{"compound": "tetragonal GaNiSc2", "space_group": "P4/mmm", "system": "(110) facet, 9.1 Å film", "method": "PBEsol", "specific surface energy [J/m^2]": 1.44}
{"compound": "ScAuIn", "space_group": "P63/mmc", "system": "(10-10) surface, 8.3 Å film", "method": "SOGGA", "remark": "doubtful: it includes the strain energy of another functional's geometry", "specific surface energy [J/m^2]": 1.47}
{"compound": "CdS", "space_group": "R3m", "system": "(11-20) surface, 4.1 Å film", "method": "HSEsol", "remark": "doubtful: it includes the strain energy of another functional's geometry", "specific surface energy [J/m^2]": 0.37}
{"compound": "tetragonal Pt2YMg", "space_group": "P4/mmm", "system": "(110) facet, 9.8 Å film", "method": "r2SCAN", "specific surface energy [J/m^2]": 1.09}
{"compound": "hexagonal Mo3TaC2N2", "space_group": "P-6m2", "system": "(11-20) facet, 4.3 Å film", "method": "HSE06", "remark": "doubtful: it includes the strain energy of another functional's geometry", "specific surface energy [J/m^2]": 3.27}
{"compound": "rhombohedral B4PAsSb2", "space_group": "R3m", "system": "(11-20) facet, 3.5 Å film", "method": "r²SCAN+SOC", "remark": "doubtful: it includes the strain energy of another functional's geometry", "specific surface energy [J/m^2]": 0.88}
{"compound": "hexagonal Co3Hf2Ge", "space_group": "P63/mmc", "system": "(10-10) facet, 8.6 Å film", "method": "MACE-MPA-0 (machine-learned potential)", "specific surface energy [J/m^2]": 2.30}
{"compound": "monoclinic SnPb5S6", "space_group": "C2/m", "system": "(010) facet, 6.2 Å film", "method": "r2SCAN", "specific surface energy [J/m^2]": 0.60}
{"compound": "orthorhombic AgCs3F4", "space_group": "Immm", "system": "(100) facet, 4.0 Å film", "method": "HISS", "remark": "doubtful: it includes the strain energy of another functional's geometry", "specific surface energy [J/m^2]": 0.12}
{"compound": "tetragonal Ga2CuAsTe2", "space_group": "I-4m2", "system": "(100) facet, 4.2 Å film", "method": "PET-MAD-S 1.6 (machine-learned potential)", "specific surface energy [J/m^2]": 0.41}
{"compound": "rhombohedral Zr4C3P", "space_group": "R-3m", "system": "(11-20) facet, 8.4 Å film", "method": "HSE06", "remark": "doubtful: it includes the strain energy of another functional's geometry", "specific surface energy [J/m^2]": 2.87}
{"compound": "tetragonal Ag4CaP2", "space_group": "P42/mnm", "system": "(001) facet, 10.2 Å film", "method": "r2SCAN", "specific surface energy [J/m^2]": 0.81}
{"compound": "Co3Ga", "space_group": "I4/mmm", "system": "(100) surface, 5.4 Å film", "method": "r²SCAN+rVV10", "specific surface energy [J/m^2]": 2.22}
{"compound": "trigonal Ni2CoMo2Si4", "space_group": "P-3m1", "system": "(11-20) facet, 3.8 Å film", "method": "r2SCAN", "specific surface energy [J/m^2]": 1.83}
{"compound": "hexagonal CuAuY2Si2", "space_group": "P-6m2", "system": "(11-20) facet, 6.3 Å film", "method": "SOGGA", "remark": "doubtful: it includes the strain energy of another functional's geometry", "specific surface energy [J/m^2]": 1.75}
{"compound": "hexagonal Ag2AuPt", "space_group": "P-6m2", "system": "(11-20) facet, 5.6 Å film", "method": "MS-PBEl", "remark": "doubtful: it includes the strain energy of another functional's geometry", "specific surface energy [J/m^2]": 1.25}
{"compound": "orthorhombic KHS", "space_group": "Cmcm", "system": "(100) facet, 9.3 Å film", "method": "HSE06", "specific surface energy [J/m^2]": 0.15}
{"compound": "orthorhombic Al2IrHf", "space_group": "Cmcm", "system": "(010) facet, 19.1 Å film", "method": "r2SCAN", "specific surface energy [J/m^2]": 1.95}
{"compound": "hexagonal CuNbSe2", "space_group": "P63mc", "system": "(11-20) facet, 8.8 Å film", "method": "HSE06", "remark": "doubtful: it includes the strain energy of another functional's geometry", "specific surface energy [J/m^2]": 1.04}
{"compound": "B2 ZnSc", "space_group": "Pm-3m", "system": "(110) facet, 4.7 Å film", "method": "r²SCAN+D3(BJ)-ATM", "specific surface energy [J/m^2]": 1.65}
{"compound": "WPtNi2", "space_group": "I-4m2", "system": "(100) surface, 7.3 Å film", "method": "LDA", "remark": "doubtful: it includes the strain energy of another functional's geometry", "specific surface energy [J/m^2]": 3.09}
{"compound": "PbSnS2", "space_group": "C2/m", "system": "(010) surface, 8.2 Å film", "method": "WC", "remark": "doubtful: it includes the strain energy of another functional's geometry", "specific surface energy [J/m^2]": 0.43}
{"compound": "orthorhombic Nb3AsP2", "space_group": "Fdd2", "system": "(010) facet, 14.3 Å film", "method": "PBEsol", "specific surface energy [J/m^2]": 2.26}
{"compound": "cubic Mg6Si2N", "space_group": "Fm-3m", "system": "(111) facet, 4.9 Å film", "method": "HSE06", "remark": "doubtful: it includes the strain energy of another functional's geometry", "specific surface energy [J/m^2]": 0.79}